Simulation summary

* elementary step RuCl2(CO)3* → RuCl2(CO)2* + CO* on Ru(0001) at an B precoverage of 23.6 nm⁻², 1.02 nm² surface supercell: RPBE//rev-vdW-DF2 (remark: the surface itself rearranges; the layer has a lower arrangement that the search missed; the barrier may be too high, as the path starts above the reactants' lowest state; the saddle has no imaginary mode on a rigid slab; the search may have missed a lower arrangement of the layer; a lower path, on which other bonds change too, may exist) activation barrier relative to the adsorbed reactant 0.89 eV
* bare (100)-oriented ZrN surface, ordered monolayer of the carboxylic acid C11H5F17O2 (R-COOH → RCOO* + ½ H2, R = 1H,1H,2H,2H-perfluorodecyl), 2.73 molecules/nm², 2 per cell: rev-vdW-DF2 N_gauche in the tails 1 per cell, average number of bonds to the surface 2.5 per molecule, bond length ⟨r(O_mol–Zr_surf)⟩ 2.24 Å, bond distance between the adsorbate F and the surface Zr 2.64 Å